DFT results

| Crystal | Symmetry | Method | Density [g/cm³] | avg. NN distance rNN [Å] | Unit-cell edge length a [Å] | Lattice parameter b [Å] | Unit-cell parameter c [Å] | Mean distance between the rhodium site and the 8 closest atoms [Å] |
|---|---|---|---|---|---|---|---|---|
| orthorhombic LaNi3Rh2 | Cmmm, #65 | r2SCAN meta-GGA | 9.453 | 2.540 | 5.302 | 8.660 | 3.985 | 2.562 |